Q: What does SevenNet-0 (machine-learned potential) give for Sc4AuNi2Zn (space group R-3m)?
A: The V/N is 18 Å^3/atom.

Task: estimate the LDA result for SrPtF6 (space group Fm-3m).
Answer: V/N 19 Å^3/atom

Q: What does rev-vdW-DF2 give for MnFeSe2 (space group P-4m2)?
A: The V/N is 18 Å^3/atom.

Q: What does r2SCAN give for NaBiHf2O6 (space group C2/m)?
A: The V/N is 16 Å^3/atom.